- amorphous-phase InGaZnO4, Ga atom (bonded to 4 O at 1.83 to 1.84 Å), defect-free, quenched sample 6: HSE06 on r2SCAN geometries (remark: such values missed their lab check; a learned potential made the glass) C_Q(⁷¹Ga) 10.0 MHz
- amorphous InGaZnO_x (In/Ga/Zn molar ratio 1/3/2), Ga atom (neighbours O at 1.87, 1.91 and 1.92 Å; H at 1.62 Å; nearest metal Zn at 2.88 Å; 1.62 Å from the defect) at an O vacancy holding one H (charge +1; as H on metal; the missing O was bonded to 1 Ga and 3 Zn; nearest metals Ga at 1.7 Å, Zn at 2.1 Å, Zn at 2.1 Å, Zn at 2.3 Å and Ga at 3.0 Å): LAK on r2SCAN geometries (remark: such values missed their lab check; a learned potential made the glass) C_Q(⁷¹Ga) -9.9 MHz, asymmetry parameter η of the electric field gradient tensor 0.79
- amorphous-phase Ga2O3, Ga atom (bonded to 5 O at 1.88 to 2.01 Å) (the highest in coupling of 3 such), defect-free, quenched sample 3: HSE06 on r2SCAN geometries (remark: such values missed their lab check; a learned potential made the glass) C_Q(⁷¹Ga) 19.3 MHz